First-principles data

Q: What does BEEF-vdW give for the silver nickel lead oxide Ag₂NiPbO₄ in P2/m (at the lattice parameters of Na₂NiPbO₄)?
A: The density of states within about 0.2 eV of the Fermi level is 0.168 states/eV per atom, the spin polarisation near the Fermi level is 81.36 % and the largest spin moment on one atom is 1.439 μB.

Q: What does PET-OMat-S (machine-learned potential) give for Fe4Co3PdB4 in Amm2?
A: The formation energy is -0.2 eV per atom.

Task: estimate the DFT-PBEsol result for the cobalt palladium silicide Co₃Pd₂Si₅ in P4/mmm (remark: without LO-TO splitting).
Answer: highest zone-center phonon 392 cm⁻¹

Q: What does r2SCAN+D3(BJ) give for C4H12F4O2Se2Sn2 in P-1 (+1.2% uniaxial strain along [100]) (remark: doubtful)?
A: The electron effective mass is 2.05 electron masses.

Q: What does TASK give for Mg₃Si₂GeP₆ in C2 (remark: doubtful)?
A: The hole mass (harmonic mean over directions) is 0.792 m_e.

Q: What does DFT-HSE06 give for the sodium lithium iridium hydride NaLi₂IrH₆ in P3̄m1?
A: The lattice constant a is 4.814 Å, the lattice constant c is 5.801 Å, the density is 3.353 g/cm³ and the mean distance to the nearest neighbour is 1.787 Å.

Q: What does GFN1-xTB (tight binding) give for Si₂CN₄ in Aea2 (remark: doubtful)?
A: The hole mass (harmonic mean over directions) is 2.675 m_e.

Task: estimate the MACE-MPA-0 (machine-learned potential) result for LaPd2Sb in Fm-3m.
Answer: elastic constant C11 105.2 GPa, elastic constant C12 77.48 GPa and elastic constant C44 -121.2 GPa